Simulation summary

Formula & Symmetry & Functional & Remark & Highest zone-centre vibration of the computed cell [cm⁻¹] \\
\hline
In3GaSb4 & P-43m & PBEsol & doubtful & 187.6 \\